Computed values

N2 S1 Sc3 in #194 by r2SCAN meta-GGA => formation energy -2.14 eV per atom
Ba3 N2 Ra3 Sb2 in #187 by r2SCAN+rVV10 => calculated band gap 1.16 eV
Ir1 K1 Te2 in #166, temperature: 300 by PET-OMat, anharmonic (SCPH), static frequency at 300 K, on a structure that the potential relaxed and DFT didn't => static frequency of the lowest optical mode at Γ at 300 K by SCPH in a learned potential 75 cm⁻¹
K2Th2P3F in P-6m2 by r2SCAN, of the electrons alone, at long wavelengths => refractive index 2.720, birefringence 1.045
chlorosodalite (Na4Al3Si3O12Cl) by r2SCAN meta-GGA => hydrostatic piezoelectric coefficient 0.0 pC/N, largest piezoelectric shear coefficient 6.8 pC/N, largest coupling of a shear thickness vibration 3.8 %
Au4 La1 Sr1 in #44 by DFT (PBEsol) => logarithmic mean energy of the phonons that couple 6.6 meV, London penetration depth without defects 62 nm, coherence length without defects 1226 nm, product of λ and the phonons' mean square energy 34 meV²
Cl6 Cu1 Rb2 Sb1 in #225 by r2SCAN+rVV10 => electron effective mass 0.38 electron masses
Ag1 Lu1 Se2 in #19 by r2SCAN meta-GGA => volume 23.9 Å³ per atom